First-principles data

Compound & Symmetry & Case & Functional & Remark & Result \\
\hline
Ba2CuO2F2 & I4/mmm, no. 139 & - & r2SCAN & - & density of electronic states g(E) within roughly 0.4 eV on either side of the Fermi level 0.118 states/eV per atom \\
Ca3MgIn12 & P4/mmm, no. 123 & - & r2SCAN & doubtful & density of electronic states g(E) within roughly 0.4 eV on either side of the Fermi level 0.448 states/eV per atom \\
Ti4N & Cmmm, no. 65 & F_N center, 1 out of 6 & HSE06 & - & density of electronic states g(E) within roughly 0.4 eV on either side of the Fermi level 0.427 states/eV per atom \\
SrRuO3 & I4/mcm & Zr substituting for Sr, 1 in 8 & r2SCAN & - & density of electronic states g(E) within roughly 0.4 eV on either side of the Fermi level 0.350 states/eV per atom; spin polarization ratio near the Fermi energy -91.06 %; total spin magnetic moment of the cell 14 μB; largest local magnetic moment (spin contribution) 1.102 μB \\
Y2Pd3RhGe4 & C222, no. 21 & - & PBEsol & doubtful: it relaxed to a cell whose proportions differ from the given one's by over 8% & density of electronic states g(E) within roughly 0.4 eV on either side of the Fermi level 0.488 states/eV per atom \\
TaNb4VC3 & P3m1, no. 156 & Si_C center (next to 3 Nb and 3 V), 1 out of 12 & LDA & - & density of electronic states g(E) within roughly 0.4 eV on either side of the Fermi level 0.575 states/eV per atom \\
Sc4PtAu3 & Pmmm, no. 47 & V_Sc⁰ center (next to 8 Au), supercell of 32 atoms & BEEF-vdW & - & density of electronic states g(E) within roughly 0.4 eV on either side of the Fermi level 0.772 states/eV per atom \\
Ti2As & P31m & neutral As vacancy (site 2 of 2), 54-atom cell & rev-vdW-DF2 & - & density of electronic states g(E) within roughly 0.4 eV on either side of the Fermi level 0.870 states/eV per atom \\
YMn2Ga2C & P4/mmm, no. 123 & V_Mn⁰ center, supercell of 24 atoms & r²SCAN+rVV10 & - & density of electronic states g(E) within roughly 0.4 eV on either side of the Fermi level 0.472 states/eV per atom; spin polarization ratio near the Fermi energy 11.57 %; total spin magnetic moment of the cell 17.25 μB; largest local magnetic moment (spin contribution) 2.949 μB \\
CrAu3 & I4/mmm, no. 139 & Cr_Au⁰ center (site 2 of 3), supercell of 32 atoms & r2SCAN & - & density of electronic states g(E) within roughly 0.4 eV on either side of the Fermi level 0.304 states/eV per atom; spin polarization ratio near the Fermi energy 0.79 %; total spin magnetic moment of the cell 4.492 μB; largest local magnetic moment (spin contribution) 3.975 μB \\
CaAg6Ga4 & P-6m2, no. 187 & Zn_Ga center (10-fold site), doped with 12.5% zinc & PBEsol & - & density of electronic states g(E) within roughly 0.4 eV on either side of the Fermi level 0.355 states/eV per atom \\
FePdNi6 & P-6m2, no. 187 & Mn_Ni center (site 1 of 2), 1 out of 18 & HSE06 & - & density of electronic states g(E) within roughly 0.4 eV on either side of the Fermi level 0.287 states/eV per atom; spin polarization ratio near the Fermi energy -33.96 %; total spin magnetic moment of the cell 29.46 μB; largest local magnetic moment (spin contribution) 3.986 μB \\